Calculated properties

* MgCsH3 (R-3m): r²SCAN electrons per atom (filled shells, Cs 5p) 6.0, band centre from the valence band top (filled shells, Cs 5p) -7.52 eV, electrons per atom (filled shells, H 1s) 1.7, band centre from the valence band top (filled shells, H 1s) -1.45 eV
* Sc8GeAs3Se4 (R-3m): r²SCAN electrons per atom (filled shells, As 4s) 1.6, band centre from the Fermi level (filled shells, As 4s) -11.61 eV, electrons per atom (filled shells, As 4p) 4.1, band centre from the Fermi level (filled shells, As 4p) -3.44 eV, electrons per atom (filled shells, Se 4p) 4.8, band centre from the Fermi level (filled shells, Se 4p) -4.80 eV
* V3CoN (Cmcm): r²SCAN log moment slope with log volume 2.11, hydrostatic bulk modulus 237 GPa
* BiCa4AsI2 (P2/m): r²SCAN shifted to the HSE06 gap + spin-orbit coupling refractive index at 589 nm (perpendicular to the ab plane) 2.82, refractive index at 589 nm (along b) 2.92, refractive index at 589 nm (along a) 3.09
* AlIr2Sr2Si (P4mm): r²SCAN mean Bader basin volume (Sr) 23.1 Å³, mean Bader basin volume (Ir) 25.8 Å³, mean Bader basin volume (Al) 22.0 Å³, mean Bader basin volume (Si) 22.6 Å³
* SnRh4Y (F-43m): r²SCAN unscreened plasma energy of free electrons 3.48 eV, lowest plasmon 11.16 eV, plasmonic quality −ε1/ε2 at 633 nm 0.58, sunlight absorbed by an opaque piece 33 %, daylight through a 10 nm film 20 %, mean interband ε2 from 800 to 2500 nm 62
* Au(H5O2)(NO3)4·H2O (C2/c): r²SCAN+rVV10 mean Bader charge (Au) 1.33 e, mean Bader charge (N) 0.90 e, mean Bader charge (H) 0.65 e, mean Bader charge (O) -0.63 e
* Ba2HfSeS3 (Immm): r²SCAN+rVV10 mean Bader basin volume (Ba) 28.3 Å³, mean Bader basin volume (Hf) 11.9 Å³, mean Bader basin volume (Se) 29.0 Å³, mean Bader basin volume (S) 33.8 Å³